collision theory for hard spheres 5 Å across gives the gas-phase oxidative addition IrCp + HI → IrHCpI (remark: not checked against measurements; no saddle was found, and the real rate may be far lower; needs a change of spin, so may be far slower; may be far slower at low pressure) a log10 of the upper limit to the high-pressure rate constant (cm³ molecule⁻¹ s⁻¹) for the singlet pathway at 100 °C of -9.6, a log10 of the upper limit to the high-pressure rate constant (cm³ molecule⁻¹ s⁻¹) for the singlet pathway at 200 °C of -9.6, a log10 of the upper limit to the high-pressure rate constant (cm³ molecule⁻¹ s⁻¹) for the singlet pathway at 300 °C of -9.5 and a log10 of the upper limit to the high-pressure rate constant (cm³ molecule⁻¹ s⁻¹) for the singlet pathway at 400 °C of -9.5.
r²SCAN gives a Zn atom (bonded to 4 O; 3.81 Å from the defect) at interstitial H (charge -1; as H on metal; nearest metals Zn at 1.6 Å, Zn at 1.7 Å, In at 3.1 Å, In at 3.4 Å and Zn at 3.4 Å) in amorphous multicomponent oxide with In, Ga and Zn cations in a mole ratio of 5:1:6 (remark: not checked against measurements; a learned potential made the glass; usually not the lowest form at this charge; includes a lasting rearrangement of the glass; without the cell's charged background, about 0.2 eV higher per unit of positive charge; with the core hole its sign may differ) a ΔEB(Zn 1s, initial state) with respect to the pristine-film Zn average of 0.36 eV and a Zn 1s binding energy shift without final-state effects, relative to the same atom in the absence of the defect of 0.13 eV.
HSE gives C on N's site with added H near the interface of Al2O3 on GaN(0001) (1.5 Å into the GaN from interface 1, the Ga face, (0001), of GaN against Al2O3) (remark: one site in one model; a metastable level; its depth differs with its charge; this method missed its lab check) a +1/0 trap level above the GaN valence band edge of 0.38 eV.
rev-vdW-DF2 gives Cl(ads) on RhAl(110) with Al/Rh termination and 4.9 I(ads) per nm² already present (1.01 nm² cell) a net charge of the adsorbed species by Bader analysis of -0.69 e, a ΔΦ_ads of 0.16 eV and a wavenumber of the stiffest harmonic adsorbate mode of 236 1/cm.
HSE06 on r2SCAN+rVV10 geometries predicts that vacancy-compensated Ba-doped Hf0.5Zr0.5O2 (monoclinic, P21/c) with 3.12% Ba on cation sites and 1.56% vacancies on O sites (clamped to the polar phase's (001) plane at -3% biaxial strain, in its own lowest orientation, one quasi-random Zr16Hf15BaO63 cell) (remark: not checked against measurements) has a highest occupied level relative to that of the polar Pca2_1 film, aligned at the anions of -0.04 eV and a conduction band edge relative to that of the polar Pca21 film, with levels aligned at the anions of -0.21 eV.
RPBE//rev-vdW-DF2 gives the reaction Mo(CH2CHCH2)Cp(CO)2* + O* → Mo(CH2CHCH2)(CO)2* + cyclo[CH(O)CHCHCHCH]* on Mo(111) (remark: the barrier may be far too high, as the path may not begin at the reactant's lowest pose; only an estimate, as no saddle converged) an activation barrier from reactants adsorbed at infinite separation of 1.84 eV.
harmonic transition-state theory on RPBE//rev-vdW-DF2 gives the reaction Ir(MeCp)(cod)* → Ir(MeCp)* + cod* on Ir(211) precovered with 1.1 (MeCp) per nm² (1.82 nm² cell, cod: 1,5-cyclooctadiene) (remark: an adsorbate's ring lies on the surface, and has nearly left its metal; DFT didn't follow the whole path; may be too fast, as any rise to the separated fragments isn't counted) a log10(kf/s⁻¹) at 200 °C of 1.1, a log10(kf/s⁻¹) at 300 °C of 3.2 and a log10(kf/s⁻¹) at 400 °C of 4.7.
rev-vdW-DF2 predicts that the band of the Ga-O stretch of O bonded to Ga and Mo (one mode per cell) at the reacting site after the step MoO2Cl2 → MoO2Cl* + Cl* on clean β-Ga2O3(010) slab (1.4 nm² cell) (remark: other bonds also changed, which the equation doesn't show; the product may have lower forms) has a mean bond distance of the stretching bonds of 1.901 angstrom.
CCSD(T)//ωB97X-D3(BJ) gives the gas-phase dissociation GaPhCl2 → GaCl2 + Ph (remark: not checked against measurements) a D_0 of 3.79 eV.
ωB97M-V/SMD//B3LYP-D4 gives the aqueous cleavage of the Si-Si bond of SiH3-SiH3 (a cluster model of silicon) by F⁻ (6 further explicit waters, etchant at 1 mol/L, associative path) (remark: this method missed its lab check; no saddle was found, so a constrained structure stands in for it) an electronic energy of TS2 (Si–Si bond cleavage) relative to separated reactants of 44.0 kJ/mol and an E_elec of the Si–O bond-forming transition state TS3 relative to the sum of the isolated reactant energies of 38.3 kJ/mol.
r²SCAN gives an O atom (neighbours Ga at 1.88 Å (which has 4 O), Zn at 2.01 Å (4 O), In at 2.38 Å (6 O), In at 2.51 Å (6 O); 3.45 Å from the defect) at an O vacancy holding one H (charge 0; as H on metal; the missing O was bonded to 4 In; nearest metals In at 2.1 Å, In at 2.1 Å, In at 2.1 Å, In at 2.6 Å and In at 2.9 Å) in amorphous In-Ga-Zn oxide (In:Ga:Zn = 3:2:1) (remark: not checked against measurements; a learned potential made the glass; it may ionize in a larger cell; this form is never the stable one in HSE06) an A_iso(¹⁷O) of -87.0 MHz, a smallest-magnitude principal value of the ¹⁷O hyperfine tensor of -70.0 MHz, a principal ¹⁷O hyperfine coupling constant of intermediate magnitude of -71.0 MHz and a principal value of A(¹⁷O) with the largest magnitude of -120 MHz.
r²SCAN predicts that GaAlAs2 (P-4m2) with Si on 6.25% of the As sites (1.4×10²¹ cm⁻³) (ordered alloy, periodic array of neutral dopants, at the undoped r2SCAN lattice, no spin-orbit coupling) (remark: not checked against measurements) has a ΔE of the lowest split CBM level (doped minus undoped) of 0.062 eV, a fraction of conduction-band-edge spectral weight in the lowest of the split levels of 50 %, a shift of the second-lowest split CBM level upon doping of 0.174 eV and a spectral weight of the second-lowest level of the split conduction band edge of 48 %.
rev-vdW-DF2 with spin-orbit coupling predicts that a 4-layer stack of GaSe in AbbA BaaB AccA CaaC stacking (sites lettered from the bottom, anions in capitals) (remark: not checked against measurements) has a valence band maximum with respect to the top-side vacuum level, at 0.11 of the Γ→K distance of -5.431 eV, a VBM weight on layer 1 from the bottom of 14 %, a VBM weight on layer 2 from the bottom of 34 %, a VBM weight on layer 3 from the bottom of 36 %, a VBM weight on layer 4 from the bottom of 16 % and a CBM energy at the Γ point referenced to the top-surface vacuum level of -4.409 eV.
rev-vdW-DF2//r2SCAN+rVV10 gives the reaction Sc* + pyridine(g) → Sc(py)* (py = pyridine) at a top Sc atom (originally bonded to 6 F) on ScF3(100) at its sixfold site (1.62 nm² cell) (remark: not checked against measurements; a state may be metastable) an energy of reaction for ligand uptake of -1.22 eV.
DD-PBE0 gives the H_i defect in amorphous In-Ga-Sn-Zn oxide (In:Ga:Sn:Zn = 2:1:1:2) (145-atom sample no. 1, Fermi level at the conduction band minimum, against ½H2) (remark: a learned potential made the glass; not checked against measurements) a site-minimum formation energy, charge +1 of -0.81 eV, a formation energy at the most stable site in charge state -1 (hydride only at charge -1) of 0.94 eV and a formation energy of a hydroxyl with two nearby trapped electrons at the most stable site in charge state -1 of 0.28 eV.
HSE06 on r2SCAN geometries gives an In atom (bonded to 5 O at 2.11 to 2.38 Å) in amorphous In-Ga mixed oxide with a molar In-to-Ga ratio of 3:1 (defect-free, quenched sample 7) (remark: such values missed their lab check, which had only other elements; a learned potential made the glass; the sign means little, as η is near 1) a C_Q (e²qQ/h) of ¹¹⁵In of 171 MHz.
r2SCAN with HSE06 band edges gives the point defect Ni_i in alpha-quartz germanium oxide [P3_121, #152] (remark: a lower state may be missing; an unsure finite-size correction; such peaks were too low in GaN) an emission maximum assuming radiative hole capture by a center of charge +1 of 1.70 eV.
r2SCAN+rVV10 gives a tetragonal P4mm PbZr0.5Ti0.5O3(001) slab between two Rh-terminated RhAl(001) contacts held at the same potential (17 cation planes thick, ending in (Zr,Ti)O2, ordered alloy, CsCl-type RhAl strained to fit the film, abrupt single-domain model) (remark: not checked against measurements; the electrode is strained by up to 5.2%) an out-of-plane strain ε33 at the film's midplane (reference: bulk at the same in-plane lattice) of -0.8 %.
B3LYP-D4/C-PCM predicts that the third transition state in the aqueous oxidation of the Si-C bond of SiF3-CH2SiH3 (a cluster model of SiC or SiCO) by HO2⁻ (3 further explicit waters, etchant at 1 mol/L, multistep oxidation; at this point: C-O forms, Si-C breaks, O-O breaks and H transfer) has a Si–C distance to the leaving group of 2.018 angstrom and a magnitude of the imaginary wavenumber of 540 1/cm.
RPBE//rev-vdW-DF2 predicts that the reaction TiCpCl3* → Ti(cyclo[CCHCHCHCH])Cl3* + H* on Al-terminated Al3Ti(110) precovered with 17.1 Al per nm² (1.4 nm² cell) (remark: the surface itself rearranges; the barrier may be too low, as DFT didn't follow the whole path; DFT didn't follow the whole path) has an ETS − E(gas-phase reactant) of 1.38 eV and a change in transition-state energy from the clean surface, with both energies relative to the gas of -0.20 eV.
ωB97M-V//ωB97X-D3(BJ) predicts that the gas-phase dissociative electron attachment e⁻ + VH(OEt)3 → V(OEt)3 + H⁻ (remark: not checked against measurements) has a minimum energy thermochemically required for the reaction at 0 K of 1.37 eV.
PBEsol ΔSCF on r2SCAN+rVV10 geometries gives an O atom (in C5O5W; bonded to C; one of 5 alike) of reacted W(CO)6 (split into C5O5W (on Cu) and CO (on Cu)) on bare Cu(100) surface (coverage 0.99 per nm²) (remark: its lab check passed, but had no case like this; other products may be lower) an O 1s core-level binding energy (CLBE, Fermi-level reference, aligned to one measured peak) of 532.12 eV.
HSE06 on r2SCAN geometries gives an O atom (bonded to 4 In at 2.07 to 2.21 Å) in In2O3 in the amorphous phase (defect-free, quenched sample 6) (remark: such values missed their lab check; a learned potential made the glass) a ¹⁷O NMR quadrupolar coupling parameter C_Q of 1.16 MHz.
r2SCAN+rVV10//rev-vdW-DF2 gives the reaction Rh(acac)(cod)* → Rh(cod)* + acac* on Rh(111) precovered with 4.5 C2H5 per nm² (1.57 nm² cell, acac: acetylacetonate, cod: 1,5-cyclooctadiene) (remark: the same calculation in rev-vdW-DF2 missed its lab check on clean surfaces' barriers; the barrier may be too high, as the path starts above the reactants' lowest state; the slab's lower magnetic state isn't used) an energy barrier for the surface reaction from the adsorbed initial state of 0.99 eV and an ETS − E(gas-phase reactant) of -0.03 eV.